First-principles data

r2SCAN+rVV10 gives WSbI (P6₃mc) a shear modulus of 34 GPa and a Young's modulus of 81 GPa. r2SCAN+U predicts that Cu₂MgO₄ (Fd3̄m) has a density of 5.01 g/cm³. Boltzmann equation in the hybrid HSE06 predicts that LaSeS (P2₁/c) (temperature: 300) has a mean width of the phonons, as a share of their frequency, at 300 K by the Boltzmann equation in HSE06 of 1.87 % and a share of the lattice thermal conductivity that is tunnelling between modes at 300 K by the Boltzmann equation in HSE06 of 7.37 %. HSE06 predicts that RuSeS (P2₁3) (temperature: 300) has a lattice thermal conductivity along c at 300 K by the Boltzmann equation in HSE06 of 30.88 W/(m K). HSE06 predicts that zinc tantalate (ZnTa₂O₆) (Pbcn) has a formation energy of -2.65 eV per atom. r2SCAN0 predicts that Ba₂Cd(BO₃)₂ (Ccce) has a computed least direct gap of 5.75 eV, a density of 4.68 g/cm³ and an energy above competing phases of 93 meV/atom. r2SCAN gives Ti₇B₁₀N₂ (R3̄m) a formation energy of -1.28 eV per atom. r2SCAN+rVV10 gives ThSn₂N (P4/nmm) a density of 8.35 g/cm³, an energy above competing phases of 204 meV/atom, a cohesive energy of 5.37 eV/atom and a states at Fermi level of 0.59 per eV per atom. r2SCAN+rVV10 gives γ-ferric oxyhydroxide (Cmc2₁) a barrier to sliding of 19.52 meV/Å² and a barrier to sliding, at the harder gap if there are two of 19.52 meV/Å². r2SCAN predicts that the (101) surface plane of dicobalt boride (Co₂B) (I4/mcm) has a work function of 4.41 eV. r2SCAN+rVV10 predicts that yttrium oxyiodide (YOI) (Pnma) has a computed band gap of 3.76 eV. r2SCAN predicts that Ni₅Cu₄Be₄Ge (P4/mmm) has a density of 7.67 g/cm³, an energy above competing phases of 91 meV/atom, a cohesive energy of 4.34 eV/atom and a states at Fermi level of 0.34 per eV per atom. r2SCAN predicts that the (20-1) surface of Cu2In2Se3S (C2) has a surface energy of 0.45 J/m². r2SCAN+rVV10 gives Ba₂ZnBi₂ (Ibam) a shear modulus of 18 GPa and a Young's modulus of 45 GPa. r2SCAN+DMFT at 600 K with J = 0.88 eV and a fixed double counting, paramagnetic, with an assumed rate for phonons gives MoPt2-type CrNi₂ (j: 0.88, double counting: fixed, bands: r2scan, kelvin: 600) a paramagnet's resistivity at 600 K by DMFT of 74 μΩ cm. r2SCAN+U predicts that V3B7O13I (F-43c) (temperature: 300) has a share of the heat-carrying phonons' scattering that is by four-phonon collisions at 300 K by the Boltzmann equation in r2SCAN+U of 6.1 % and a free path beyond which half of the heat is carried at 300 K by the Boltzmann equation in r2SCAN+U of 8.5 nm.